{"formula": "process e⁻ + AlH₃(OH₂) → AlH₃⁻ + H₂O (DEA, gas phase)", "xc": "B2GP-PLYP-D3(BJ)//ωB97X-D3(BJ)", "remark": "not checked against measurements", "thermochemical threshold energy at 0 K [eV]": 0.46}
{"formula": "cleavage of the Si–Ge bond by NH₃ in water for the Si(GeH₃)(OH)₂-GeH₃ cluster model of SiGe", "case": "1 M etchant, 3 more waters treated explicitly, associative channel", "xc": "LC-ωPBE-D3(BJ)/SMD//B3LYP-D4", "remark": "this method missed its lab check; the change with temperature is unreliable; ωB97M-V's barriers for Ge and SiGe are far above those from measured etch rates", "log10 of the Eyring rate per bond in s⁻¹ (80 °C, 1 mol/L of etchant)": -1.7}
{"formula": "gas-phase dissociative electron attachment e⁻ + HfCp2(NH2) → HfCp2 + NH2⁻", "xc": "r²SCAN-D4//ωB97X-D3(BJ)", "remark": "not checked against measurements; a ground state's spin is unsure", "thermochemical threshold energy at 0 K [eV]": 3.89}
{"formula": "adsorbed hydrogen atom on a ruthenium (0001) surface already carrying 1.3 cyclopentadienyl ligands per square nanometer", "case": "surface cell area 1.59 nm²", "xc": "RPBE//rev-vdW-DF2", "remark": "the same calculation in rev-vdW-DF2 missed its lab check on clean surfaces; the clean surface's cell may differ in width", "change in adsorption energy from the clean surface (positive if weaker) [eV]": 0.01}
{"formula": "amorphous indium zinc oxide with an atomic In:Zn ratio of 1:1", "case": "O atom (bonded to 3 In and 1 Zn; to 4 In without the defect; 1.55 Å from the defect) at an O vacancy (charge +2; the missing O was bonded to 3 In and 1 Zn; nearest metals Zn at 2.1 Å, In at 2.2 Å, In at 2.5 Å, In at 2.7 Å and Zn at 3.4 Å)", "xc": "HSE06 on r²SCAN geometries", "remark": "such values missed their lab check; a learned potential made the glass", "quadrupole coupling C_Q of ¹⁷O [MHz]": -2.44}
{"formula": "TiCl₄ on clean Ta(110)", "case": "not dissociated, surface concentration 0.81E14 cm-2", "xc": "vdW-DF2", "remark": "the same calculation in r2SCAN+rVV10 missed its lab check", "adsorption energy (negative if bound) [eV]": -2.17}
{"formula": "Σ3 ATGB with boundary planes (221̄) and (001) and tilt axis [11̄0] in cubic rock-salt TiN", "xc": "RPBE", "remark": "not checked against measurements", "work of separation [J/m²]": 1.66}
{"formula": "amorphous InGaZnO₄ generated with a cooling rate of 270 K/ps", "case": "In atom (with a share of the trapped electrons; neighbours O at 2.04, 2.14, 2.32 and 2.46 Å; nearest metal In at 2.84 Å; 3.39 Å from the defect) at interstitial H (charge -1; as a hydroxyl; nearest metals Ga at 2.3 Å, Ga at 2.3 Å, Zn at 2.4 Å, Zn at 2.5 Å and In at 3.2 Å)", "xc": "r²SCAN", "remark": "not checked against measurements; a learned potential made the glass; metals trap two of the electrons, and in HSE06 such forms are almost never as stable as charge +1; includes a lasting rearrangement of the glass; without the cell's charged background, about 0.2 eV higher per unit of positive charge; with the core hole its sign may differ", "initial-state In 1s binding-energy shift (relative to its element's mean in the defect-free film) [eV]": 0.18, "initial-state In 1s binding-energy shift (relative to the same atom without the defect) [eV]": 0.08}
{"formula": "the gas-phase dissociation MoOFCl⁻ → MoOF + Cl⁻", "xc": "ωB97M-V//ωB97X-D3(BJ)", "remark": "not checked against measurements", "dissociation energy at 0 K [eV]": 2.75}
{"formula": "rhodium aluminide", "sg": "Pm3̄m, #221", "case": "antisite disorder, degree of long-range order η = 0.00, 1 for perfect order, 0 for a random alloy, no lattice vibrations, isotropic average", "xc": "PBEsol + Kubo-Greenwood", "remark": "not checked against measurements; the lattice partly rebuilt itself on relaxing; a cell changed shape, which a film might not allow; not fully relaxed", "residual resistivity [μΩ cm]": 166}
{"formula": "Si-terminated C49-TiSi₂(021) slab (cell edges a < c < b) with adsorbed SiF₃N(CH₃)₂", "xc": "optB88-vdW//rev-vdW-DF2", "remark": "the same calculation in rev-vdW-DF2 missed its lab check", "adsorption energy (negative if bound) [eV]": -0.63, "formation energy (against CH4(g), NH3(g), SiH4(g), HF(g) and H2(g)) [eV]": -3.41}
{"formula": "H₃PO₄-facilitated reaction of water with SiH(SiH₃)₂-SiH₃ (a silicon cluster model) that breaks the Si–Si bond in aqueous solution", "case": "1 M etchant, 3 more waters treated explicitly, associative channel", "xc": "ωB97M-V/SMD//B3LYP-D4", "remark": "this method missed its lab check; the change with temperature is unreliable", "Gibbs energy barrier at 80 °C (largest rise from the reactants or any minimum reached first) [kJ/mol]": 172.8, "log10 of the Eyring rate per bond in s⁻¹ (80 °C, 1 mol/L of etchant)": -12.7, "Gibbs energy barrier at 160 °C (largest rise from the reactants or any minimum reached first) [kJ/mol]": 189.0, "log10 of the Eyring rate per bond in s⁻¹ (160 °C, 1 mol/L of etchant)": -9.8}